First-principles data

compound	symmetry	system	functional	remark	formation enthalpy [eV]
triclinic Mg9 Pd3 Sr1	#2	neutral V_Pd (next to 8 Mg and 2 Pd), 26-atom supercell, referenced to the pure elements	vdW-DF-cx	doubtful: it includes the strain energy of another functional's geometry	2.4
Bi4 Sb2 Se1 Te8	-	neutral Se_Sb in a sheet, 30-atom supercell, referenced to the pure elements	r2SCAN+D3(BJ)-ATM	doubtful: it includes the strain energy of another functional's geometry	1.2
cubic Ba3 Nb4 O12	#229	neutral V_O, 38-atom supercell, referenced to the pure elements	DFT-r2SCAN	-	6.7
rhombohedral Cu1 Ir2 Mg1 Sc4	#166	neutral V_Ir, 32-atom supercell, referenced to the pure elements	DFT-HSE06	doubtful: it includes the strain energy of another functional's geometry	3.6